Formula  Case  Method  Remark  O K-edge σ_abs at peak 1 of 2 [Mb]  σ_peak (O K-edge, 2nd of 2 peaks) [Mb]
amorphous InGaZnO4 (cooled at 270 K/ps)  O atom (neighbours Ga at 1.84 Å (which has 4 O), In at 2.10 Å (5 O), In at 2.13 Å (6 O)), defect-free, quenched sample 8, 1 eV broadening, energy scale calibrated to ZnO's measured peak  r2SCAN with half a core hole  not checked against measurements; a learned potential made the glass  1.03  0.88